First-principles data

sapphire (Al2O3), W_i defect, N↑ − N↓ equivalent to 1 μB at q = -1 and 0 μB at q = -2; HSE06 hybrid DFT (remark: one charge is never the lowest (negative U); such barriers missed their lab check, and real ones can be far lower); classical capture barrier from the configuration-coordinate curves (electron capture at charge -1) 0.01 eV; Marcus capture barrier (electron capture at charge -1) 0.01 eV
2H-WSe2 in P63/mmc, vacancy of W, net spin 2 μB at charge 0 and 3 μB at charge -1, in a metastable form at charge 0; HISS + one-dimensional multiphonon theory with HSE06 coupling (remark: the spin is unsure; the carrier changes its orbital on the way; from an extrapolated curve; other routes probably dominate; such values missed their lab check badly, and real capture can be far faster); direct multiphonon capture cross-section at 300 K (hole capture at charge -1) 8.6e-20 cm²
CdTe in F-43m, compressed along the [111] axis, cell otherwise free to relax; r2SCAN meta-GGA; volume change (at 24% compressive strain) -12.8 %
amorphous Ga2O3, O atom (bonded to 3 Ga; 2.98 Å from the defect) at an O vacancy (charge 0; the missing O was bonded to 3 Ga; nearest metals Ga at 1.4 Å, Ga at 1.7 Å, Ga at 2.3 Å, Ga at 3.0 Å and Ga at 3.6 Å); r2SCAN meta-GGA (remark: not checked against measurements; a learned potential made the glass; with the core hole its sign may differ); initial-state O 1s binding-energy shift (relative to its element's mean in the defect-free film) -0.03 eV; initial-state O 1s binding-energy shift (relative to the same atom without the defect) -0.39 eV